Simulation summary

[DFT-r2SCAN] In-Zn-O in the amorphous phase (In:Zn at. ratio 1:2), In atom (bonded to 6 O at 2.11 to 2.63 Å), defect-free, quenched sample 3 (remark: such values missed their lab check, which had only other elements; a learned potential made the glass): C_Q (e²qQ/h) of ¹¹⁵In = 214 MHz, electric field gradient asymmetry parameter = 0.13
[HSE06 on r2SCAN geometries] In-Ga-O in the amorphous phase (In:Ga at. ratio 1:1), In atom (bonded to 5 O; 3.81 Å from the defect) at an O vacancy holding one H (charge +1; as H on metal; the missing O was bonded to 1 In and 2 Ga; nearest metals Ga at 1.9 Å, Ga at 1.9 Å, In at 2.4 Å, In at 3.4 Å and Ga at 3.5 Å) (remark: such values missed their lab check, which had only other elements; a learned potential made the glass): C_Q (e²qQ/h) of ¹¹⁵In = 218 MHz